DFT (PBEsol) predicts that the (010) surface of HfNiGe (Pnma) (9.6 Å film) has an E_surf of 2.4 J m-2.

HSE06 hybrid DFT predicts that a (0 0 1) slab of monoclinic MgY2F8 (C2/m, #12) (slab thickness = 12.9 Å) has an E_surf of 0.7 J m-2.

DFT (PBEsol) predicts that a (0 0 1) slab of orthorhombic Hf3TiIn (Cmcm, #63) (slab thickness = 6.5 Å) has an E_surf of 1.8 J m-2.

HISS gives a (1 0 1) slab of tetragonal Nb2Co2In (P4/mbm, #127) (slab thickness = 4.2 Å) (remark: doubtful: it includes the strain energy of another functional's geometry) an E_surf of 2.3 J m-2.

r2SCAN meta-GGA predicts that a (1 1 0) slab of L10 VPt (slab thickness = 13.2 Å) has an E_surf of 2.9 J m-2.

HSE06 hybrid DFT predicts that a (1 0 1) slab of tetragonal CaLaCo4Ge4 (P4/mmm, #123) (slab thickness = 3.7 Å) (remark: doubtful: it includes the strain energy of another functional's geometry) has an E_surf of 1.6 J m-2.

MS1 predicts that the (110) surface of FrCdI3 (C2/m) (17.4 Å film) (remark: doubtful: it includes the strain energy of another functional's geometry) has an E_surf of 0.1 J m-2.

DFT (PBEsol) gives the (001) surface of LaZr8 (I4/mmm) (9.0 Å film) an E_surf of 1.4 J m-2.

DFT-LDA predicts that a (1 0 0) slab of orthorhombic Zr2Co2Sn (Cmmm, #65) (slab thickness = 7.7 Å) has an E_surf of 2.2 J m-2.

DFT-LDA predicts that a (0 1 0) slab of monoclinic CdZn3S3Se (Cm, #8) (slab thickness = 7.8 Å) (remark: doubtful: it includes the strain energy of another functional's geometry) has an E_surf of 0.6 J m-2.

r2SCAN meta-GGA predicts that a (0 1 0) slab of monoclinic TiGa2F8 (C2/m, #12) (slab thickness = 6.9 Å) has an E_surf of 0.3 J m-2.

DFT-LDA predicts that a (10-10) slab of trigonal CaLa2Te3 (P-3m1, #164) (slab thickness = 11.7 Å) (remark: doubtful: it includes the strain energy of another functional's geometry) has an E_surf of 1.1 J m-2.